Q: What does r2SCAN+SOC give for a neutral palladium vacancy (site 5 of 5) in tetragonal Sc3Pd12Sb in P4/mmm (32-atom supercell, referenced to the pure elements) (remark: doubtful: it includes the strain energy of another functional's geometry)?
A: The formation enthalpy is 1.31 eV.

In experiments on Rb (bcc, Im-3m), the work function is 2.261 eV (298 K).
Q: What does WC give for tetragonal Rb (001) in I4/mmm (film 10.7 angstroms in thickness)?
A: The E_vac − EF is 0.73 eV.